Calculated properties

Within DFT-r2SCAN, Hf3Ti4TaN8 (R-3m, rhombohedral) is found to have a closest Ti–N contact distance of 2.16 Å, a closest Ta–N contact distance of 2.20 Å and a closest Hf–N contact distance of 2.21 Å.
Within r²SCAN+U, Fe7Si2O12 (C2/c, monoclinic) is found to have a closest Si–O contact distance of 1.65 Å and a closest Fe–O contact distance of 1.88 Å.